Computed values

With r2SCAN meta-GGA, we obtain for Mg2Ag3Sn (P2/m) a R(450 nm) of 74 %, a R(550 nm) of 74 %, a R(633 nm) of 73 % and a R(650 nm) of 73 %.
Calculations on InMgCa2 (Cmcm, orthorhombic) with r2SCAN meta-GGA yield a R(450 nm) of 60 %, a R(550 nm) of 66 %, a R(633 nm) of 68 % and a R(650 nm) of 68 %.
With r2SCAN meta-GGA, we obtain for Al3Pt2NiZrHf2 (Amm2, orthorhombic) a R(450 nm) of 51 %, a R(550 nm) of 54 %, a R(633 nm) of 57 % and a R(650 nm) of 57 %.
Calculations on Ba4Sc3UO12 (Im-3m) with r2SCAN meta-GGA yield a R(450 nm) of 15 %, a R(550 nm) of 13 %, a R(633 nm) of 11 % and a R(650 nm) of 12 %.